Computed values

Calculations on an O atom (of a hydroxyl; neighbours Ga at 1.90 Å (which has 4 O), Ga at 1.90 Å (4 O); H at 0.969 Å; 0.97 Å from the defect) at interstitial H (charge +1; as a hydroxyl; nearest metals Ga at 2.5 Å, Ga at 2.5 Å, Ga at 2.8 Å, Zn at 3.1 Å and Zn at 3.3 Å) in amorphous oxide of Ga and Zn in the atomic ratio 5:1 with LAK with a full core hole on r2SCAN geometries (remark: such values missed their lab check; a learned potential made the glass) yield an O K-edge onset energy relative to that of the same atom in the defect-free cell of 2.54 eV and a centre-of-gravity shift of the O K-edge absorption spectrum with respect to the same atom in the defect-free cell of 1.34 eV.